QSGW gives Al3BP4 in Pmm2 a computed smallest direct gap of 1.986 eV.
SevenNet-l3i5+D3(BJ) (machine-learned potential) gives GeAlSbSe in P3m1 a bulk modulus of 16 GPa.
PBEsol gives Mn2FeC6As6 in #162 a largest spin moment on one atom of 3.909 μB.
PBEsol predicts that ZnIn2SnN4 in #82 has a lowest optical phonon at the zone centre (negative if imaginary) of 124.0 cm⁻¹.
PBEsol gives Sr2Na2AsPO8 in #38 a volume of 14.5 Å³/atom.
PBEsol gives Hf2TiAl in #225 a bulk modulus of 112 GPa.
MACE-MPA-0 (machine-learned potential) predicts that Hf4TaW3Si4 in I-42m has a lowest optical phonon at the zone centre (negative if imaginary) of -57.76 cm⁻¹.
PBEsol gives Ba2AgAuSb2 in #187 a volume of 30.2 Å³/atom.
BEEF-vdW gives ordered Zn0.8Hg0.2Te in #160 (remark: doubtful: the gap is so narrow that the bands may be inverted) an electron effective mass of 0.03 m_e.
HSE06 predicts that NaYRuH6 in #216 (remark: doubtful: it includes the strain energy of another functional's geometry) has a formation energy of -0.63 eV/atom.
PET-OMAD-S (machine-learned potential) gives Al2AsSb in P3m1 (at 0.5 GPa) a volume of 25.7 Å³/atom.
r²SCAN predicts that BaB2ZrO6 in R-3 has a lowest optical phonon at the zone centre (negative if imaginary) of 74.80 cm⁻¹, a mean electronic relative permittivity of 3.276, a long-wavelength refractive index (mean over directions) of 1.810 and a birefringence (extraordinary less ordinary index) of -0.146.
HSE06 gives RhIn2 in #140 (remark: doubtful: it includes the strain energy of another functional's geometry) a formation energy of -0.50 eV/atom.
PBEsol gives ordered Sn1.5Si1.5Pb in #38 a computed band gap of 0.00 eV.
HSE06 predicts that ZnScInSSe3 in #1 has a highest zone-centre vibration of the computed cell of 341.5 cm⁻¹ and an energy of mixing from ZnIn2SSe3 and ZnSc2SSe3 in the P1 structure of 8.338 meV/atom.
PBEsol gives Sc3YAl2N6 in #164 a shear modulus (Hill average) of 138.9 GPa, a Young's modulus (Hill average) of 342.2 GPa, an elastic constant C11 of 404.2 GPa, an elastic constant C12 of 128.8 GPa, an elastic constant C13 of 97.76 GPa and an elastic constant C33 of 457.0 GPa.